{"compound": "Nb2CuC MAX phase", "system": "neutral V_{C}, 32-atom supercell, elemental reference states", "method": "GGA-PBEsol", "formation energy [eV]": 2.5}